Formula	Space group	System	Method	Remark	Result
surface-hydroxylated m-ZrO2(-111) (4.5 OH_br/nm²)	-	C atom (in C9H17N2O3Zr; bonded to H, 2 C and Zr; one of 5 alike) of the adsorbed product of the step O-Zr(C5H5)(NMe2)2* + O3 → O-Zr(C5H5)(NMe2)(NMeCH2-OOOH)* (earlier: ZrCp(NMe2)3 binds at O-H and loses NMe2 as HNMe2), coverage 0.75 per nm²	r2SCAN ΔSCF on r2SCAN+rVV10 geometries	not checked against measurements; the product may have lower forms	shift in C 1s binding energy relative to the C with H, 2 C and Zr neighbours in gaseous ZrCp(NMe2)3 -0.69 eV; initial-state part of the C 1s shift (relative to C bonded to H, 2 C and Zr in gaseous ZrCp(NMe2)3) 0.20 eV; final-state (screening) part of the C 1s shift (relative to C bonded to H, 2 C and Zr in gaseous ZrCp(NMe2)3) -0.89 eV
amorphous In-Ga oxide (In:Ga = 1:2)	-	In atom (neighbours O at 2.03, 2.06, 2.16, 2.22 and 2.25 Å; nearest metal Ga at 3.04 Å; 7.1 Å from the defect) at an O vacancy holding one H (charge 0; as H on metal; the missing O was bonded to 2 In and 2 Ga; nearest metals Ga at 1.7 Å, Ga at 2.3 Å, In at 2.4 Å, In at 2.6 Å and Ga at 3.6 Å)	HSE06 on r2SCAN geometries	a learned potential made the glass; it may ionize in a larger cell; this form is never the stable one in HSE06	N_s↑ − N_s↓ in the atom's PAW sphere 0.007 electrons; on-site p spin magnetisation within the PAW radius 0.004 electrons; d-orbital spin population in the atom's PAW sphere 0.002 electrons
bare Al(111)	-	surface Al atom (bonded to 9 Al, and to C of the adsorbate; 0.1 Å above the adsorbate-free surface's top heavy atom) beside reacted Mo(CO)6 (split into C6MoO5 (on Al) and O (on Al)), coverage 0.91 per nm²	r2SCAN ΔSCF on r2SCAN+rVV10 geometries	its lab check passed, but had no case like this; other products may be lower	Al 2p3/2 binding energy (referenced to the Fermi level, calibrated to one measured line) 72.41 eV; aluminum 2p3/2 core-electron binding energy shift (ΔCEBE) from the same level in the substrate -0.24 eV; initial-state term of ΔE_B(Al 2p3/2) relative to the substrate line -0.39 eV; final-state relaxation term in BE(Al 2p3/2) − BE(substrate Al 2p3/2) 0.15 eV
Q³ α-cristobalite SiO2(101) surface (4.9 SiOH nm⁻²)	-	band of the Mg-O stretch of OH2 bonded to Mg (one mode per cell) at the reacting site before the step Mg-O-H* + Hf(NMe2)4 → Mg-O-Hf(NMe2)3* + HNMe2 (earlier: MgCp2 binds at O-H and loses Cp as CpH, then H2O replaces the grafted group's Cp with OH, releasing CpH), 1.6 nm² cell	r2SCAN+rVV10	other bonds also changed, which the equation doesn't show; less sure, as it couples to atoms that were held	proportion of the band due to the named motion 64 %
diamond cubic Si	Fd-3m	Bi–F defect pair (Bi_Si–F_i), in its lowest form at each charge	r2SCAN	the pair may not be bound	relaxation volume of the defect with charge +2, electron chemical potential at the VBM 29.5 Å³; Ω_rel for q = +2 with E_F at the conduction-band minimum 23.9 Å³; min. slope of formation energy vs. (001) biaxial tensile strain across orientational variants of the defect, q = +2, E_F = VBM -230 meV/%; maximum dE_f/dε over defect orientations for biaxial tensile strain in the (001) plane, q = +2, E_F at the VBM -219 meV/%; minimum ∂E_form/∂ε over orientations, uniaxial tension along [110] with lateral relaxation, charge state +2, Fermi level at E_v -150 meV/%; upper limit over orientations of the formation energy vs. tensile strain slope, uniaxial stress along [110], charge +2, Fermi energy at the valence band edge -63 meV/%
HfO2/Si(001)	-	O atom (bonded to 1 H at 0.96 Å and 2 Hf at 2.13 to 2.18 Å; bonded to the added H; 2.3 Å into the amorphous HfO2 from the interface) at an O vacancy with added H (charge +1; 1.7 Å into the amorphous HfO2 from the interface) in a stack	HSE06 ΔSCF	atoms' shifts narrowly missed their lab check; one small model of the interface; atoms move off their sites; the passivant doesn't stay bonded at the defect	O 1s binding energy shift relative to the average inside the defect-free amorphous HfO2 1.83 eV
HCOOH* → HCO* + OH* on (CH3)3CN/Mo(321) ((CH3)3CN precoverage = 3.0 nm⁻²)	-	1.67 nm² cell	rev-vdW-DF2	this method missed its lab check on clean surfaces' barriers; the layer has a lower arrangement that the search missed; counts from the reactant's rearranged layer; the top may be too high, as its layer is in a higher form than the reactant's; the search may have missed a lower arrangement of the layer; any barrier to entering the layer is left out	transition-state energy relative to the gas-phase reactant -1.03 eV
initially clean (100) surface of ZrN after 4.8 N per nm² have each been replaced by 3 Cl	-	0.84 nm² cell	r2SCAN+rVV10	a rebuilt layer, which a real surface needn't reach; from a provisional projection	mean ICOHP of the intact Zr–N back bonds before modification, for surface Zr bonded to 1 Cl of the added atoms -3.19 eV; ICOHP_avg,after of retained Zr–N back bonds for surface Zr coordinated by 1 added Cl -3.47 eV
amorphous indium gallium zinc oxide with an atomic ratio of In:Ga:Zn = 3:1:1	-	O atom (bonded to 2 In and 1 Ga; 2.42 Å from the defect) at interstitial H (charge +1; as a hydroxyl; nearest metals Zn at 2.3 Å, In at 2.6 Å, In at 2.6 Å, In at 2.6 Å and In at 3.0 Å)	r2SCAN	such values missed their lab check; a learned potential made the glass; the structure isn't a minimum in HSE06; includes a lasting rearrangement of the glass; the sign means little, as η is near 1	¹⁷O quadrupolar coupling constant C_Q 4.73 MHz; electric-field-gradient (EFG) asymmetry η 0.93
F-substituted AlN(0001) (2.0 N per nm² → 3 F each, F/Al_top = 3/4)	-	reaction N(surface) + 3 HF(g) → 3 F(surface) + NH3(g), 1.00 nm² cell	r2SCAN+rVV10	not checked against measurements; a rebuilt layer, which a real surface needn't reach; the polar slab has an unscreened field	coverage-averaged reaction energy, 0 → this coverage -4.71 eV; mean ΔE_rxn from 1.0 nm⁻² up to this coverage -4.84 eV
tantalum silicide TaSi2	P6_222	C40 structure, in tension along [0001], other stresses relaxed	r2SCAN	-	tensile stress (true) at 15% extension 35.9 GPa
zinc-blende GaAs	-	Ti at an interstitial site, charge +1, spin 3/2, about Td symmetry, nucleus: Ga with 4 As at 2.45 to 2.46 Å, 6.21 Å from the atom with the most spin, mean of 12 alike	PBEsol on HSE06 geometries	-	local spin population from Voronoi analysis 0.002 electrons
4H-SiC	-	S–Ti defect pair (S_C–Ti_Si), 4H polytype, charge +2, C3v symmetry, atom: the defect's S, with 3 Si and 1 Ti as neighbours	HSE06 at r2SCAN's lattice	-	ω_E (stiffest axis, all other atoms clamped) 404 1/cm
amorphous In-Zn oxide (In:Zn = 5:1)	-	O atom (of a hydroxyl; neighbours In at 2.18 Å (which has 6 O), In at 2.29 Å (6 O), In at 2.56 Å (6 O); H at 0.975 Å; 0.97 Å from the defect) at interstitial H (charge +1; as a hydroxyl; nearest metals Zn at 2.5 Å, In at 2.6 Å, In at 2.7 Å, In at 2.9 Å and In at 3.1 Å), 1 eV broadening, energy scale calibrated to ZnO's measured peak	r2SCAN with half a core hole	such values missed their lab check; a learned potential made the glass	photon energy at which the O K-edge absorption cross section first reaches 0.25 Mb 533.22 eV; centroid energy of the O K-edge absorption spectrum between 528 and 548 eV 539.81 eV; X-ray absorption peak energy E_p (O K edge, 1st of 3 peaks) 534.8 eV; energy of the 2nd of 3 peaks in the O K-edge XANES 538.9 eV; O K-edge absorption peak energy (3rd of 3 peaks) 544.4 eV
aqueous species TiF4(OH)(H2O)²⁻	-	octahedral, doublet	ωB97M-V/SMD//B3LYP-D4 with no outer waters	-	min. Ti-F Wiberg bond order (WBO) 0.42; maximum Ti–F Wiberg bond index 0.54; WBI of the Ti–O(hydroxide) bond 0.62; Ti–OH₂ bond order (Wiberg) 0.17
reaction Al(CH3)3* → Al(CH3)2* + CH3* on Al/Ni-terminated NiAl(110) precovered with 3.0 (EtCp) per nm²	-	1.64 nm² cell	RPBE//rev-vdW-DF2	this method puts whole depositions too far uphill; it may split as it lands	ΔE_r (each adsorbed species calculated separately) 0.03 eV
α-Ge	-	As-vacancy complex (As_Ge–V_Ge), at the measured lattice, charge -2, spin 1/2, about Cs symmetry, nucleus: Ge with 4 Ge at 2.46 to 2.51 Å, 4.45 Å from the atom with the most spin, mean of 2 alike	DD-PBE0 on HSE06 geometries	probably depends on the cell's size; sensitive to the k-mesh	local spin population from Voronoi analysis 0.013 electrons
SiHI2–H bond-breaking step SiH2I2* → SiHI2* + H* on Si-terminated t-WSi2(112) with 4.8 CH3 nm⁻² preadsorbed	-	1.24 nm² cell	rev-vdW-DF2	this method missed its lab check on clean surfaces' barriers; the surface itself rearranges; the layer rearranges into a higher form than its reference, and a lower one may exist	activation energy from the adsorbed reactant 1.10 eV; reverse reaction barrier with respect to separately adsorbed products 1.34 eV; transition-state energy relative to the gas-phase reactant 0.78 eV
monoclinic As2Se3	-	Pt at an interstitial site	DD-RSH-CAM	a lower state may be missing; this method missed its lab check	most positive stable charge 2 e; lower end of the stable charge-state range -2 e
solid Cr(C7H5F3)(CO)3 (C7H5F3 has SMILES FC(F)(F)c1ccccc1)	-	molecular crystal, space group P21/c, 4 formula units per primitive cell	rev-vdW-DF2	this method missed its lab check on differences between like compounds; a free molecule wasn't fully relaxed	zero-point energy change on sublimation -4.0 kJ mol⁻¹
an extra Co atom in amorphous SiO2 of ordinary density, built by bond switching	-	charge -1, mean over cells' lowest sites	r2SCAN	the glass is a bond-switching model	electrons lost by Co according to Bader charge analysis 0.32 e; total magnetic moment 2 μB
tetragonal rutile SnO2	-	substitutional Co on the Sn site, charge 0, spin 1/2, about D2h symmetry, nucleus: Co with 6 O at 1.91 to 1.93 Å, part of the defect and with the most spin	HSE06	transition-metal guests' couplings missed their lab check; the orbital term is left out, and may be large	isotropic HFC a_iso for cobalt-59 -115 MHz; axial hyperfine interaction constant b for Co-59 (A∥ = a + 2b) -136 MHz
adsorbate-free W(110)	-	C atom (bonded to 3 H and C) of intact adsorbed BuSH, coverage 0.88 per nm²	PBEsol ΔSCF on r2SCAN+rVV10 geometries	not checked against measurements; at best metastable, as a reacted form is lower; the hole is probably overscreened in this small cell	core-level C 1s binding-energy shift (relative to C bonded to 3 H and C in gaseous BuSH, after adding the adsorbate-free surface's work function) -0.87 eV
an O vacancy with added N near the interface of amorphous Al2O3 on amorphous InGaZnO4	-	2.5 Å into the amorphous InGaZnO4 from interface 2	r2SCAN	one site in one model; a nearby site is lower; a lower state of another sort isn't counted; a lower structure may be missing; the defect moves or rebonds away from this site; an unsure charge correction; not checked against measurements	reaction energy for defect passivation using N2 molecules as source or sink of atoms, Fermi level at the middle of the amorphous InGaZnO4 band gap (exothermic negative) -0.16 eV; reaction energy of passivation by NH3 with release of 3/2 H2, Fermi level at midgap of amorphous InGaZnO4 (negative = exothermic) 0.83 eV
Be-doped 4H-SiC (P6₃mc, 1.3×10²¹ cm⁻³, 2.78% of C sites substituted)	-	periodic array of neutral dopants, site beside 4 Si (quasi-cubic), at the undoped r2SCAN lattice, site symmetry 3m, no spin-orbit coupling	HSE06 on r2SCAN geometries	not checked against measurements; another form is close in energy, and other methods may prefer it; the valence band edge is ill-defined	calculated mean energy of the third-lowest majority-spin in-gap impurity band relative to the VBM 0.940 eV; calculated bottom of the third-lowest majority-spin impurity band in the gap (above the valence band edge) 0.89 eV; calculated top of the third-lowest majority-spin impurity band in the gap (above the valence band edge) 1.10 eV; degree of filling of the third-lowest majority-spin impurity band in the band gap 100 %; share on Be of the third-lowest majority-spin impurity band in the gap 25 %; share on Be's neighbors of the third-lowest majority-spin impurity band in the gap 27 %
the reaction Ru(Me-amd)* + H* → Ru* + HMe-amd* on Al/Ru-terminated RuAl(110)	-	HMe-amd: N,N'-dimethylacetamidine, Me-amd: N,N'-dimethylacetamidinate	optB88-vdW//rev-vdW-DF2	the same calculation in rev-vdW-DF2 missed its lab check; the saddle is only one stage's, and another may be higher; DFT didn't follow the whole path	reaction barrier referenced to the separately adsorbed reactants 1.89 eV
the reaction MoBr4* → MoBr3* + Br* on Si-terminated Mo3Si(110) precovered with 7.4 CH3 per nm²	-	1.35 nm² cell	rev-vdW-DF2	this method missed its lab check on clean surfaces' barriers; the layer has a lower arrangement that the search missed; the barrier may be far too high, as the top wasn't joined to the reactant; no saddle, as the path falls straight to the products	energy barrier of the proposed pathway from the adsorbed reactant 0.60 eV
hafnium zirconium oxide HfZrO4	Pc	substitutional Ag on the Hf site, polar orthorhombic phase, Hf and Zr in alternate (001) planes, charge +1, spin 1, about C1 symmetry, nucleus: O with 2 Zr at 2.10 to 2.11 Å, 1 O at 2.19 Å and 1 Hf at 2.67 Å, 4.67 Å from the atom with the most spin	DD-PBE0 on HSE06 geometries	a lower, rearranged state exists	a_iso(¹⁷O) -20.8 MHz; uniaxial hyperfine constant b of the oxygen-17 nucleus (A∥ = a + 2b) -45.2 MHz; ¹⁷O quadrupolar coupling constant C_Q -9.67 MHz; local spin population from Voronoi analysis 0.563 electrons
Zn2SnO4 (P4122) with 12.5% of the Zn sites occupied by Ti (3.1×10²¹ cm⁻³)	-	periodic array of neutral dopants, site beside 6 O, at the undoped r2SCAN lattice, no spin-orbit coupling	r2SCAN	not checked against measurements	mag. moment/dopant 1.07 μB; Ti magnetic moment 0.91 μB; magnetic moment on the neighbours of Ti -0.02 μB
a-GaZnO (Ga:Zn = 1:1)	-	O atom (bonded to 2 Ga and 1 Zn; 2.79 Å from the defect) at an O vacancy with one H 4.0 Å away (charge -1; as H on metal; the missing O was bonded to 2 Ga and 2 Zn; the metals nearest to the vacant site are Ga at 1.3 Å, Zn at 1.8 Å, Zn at 2.1 Å, Zn at 3.2 Å and Zn at 3.4 Å)	r2SCAN	such values missed their lab check; a learned potential made the glass; metals trap two of the electrons; the sign means little, as η is near 1	¹⁷O quadrupolar coupling constant C_Q 4.73 MHz; electric-field-gradient (EFG) asymmetry η 0.92
ferroelectric TaLiO3	R3c	substitutional Pd on the Ta site	r2SCAN	this charge state isn't settled	Bader charge on Pd for defect charge state q = +3 1.63 e
BN	F-43m	Mg on B's site next to O on N's site, charge 0	r2SCAN	such values missed their lab check	N 1s binding-energy shift from the defect-free crystal in the initial-state approximation (average of 3 atoms 2.3 Å from the defect center) -1.64 eV; N 1s binding-energy shift from the defect-free crystal in the initial-state approximation (average of 5 atoms 2.6 Å from the defect center) 0.30 eV; N 1s binding-energy shift from the defect-free crystal in the initial-state approximation (average of 3 atoms 3.1 Å from the defect center) 0.26 eV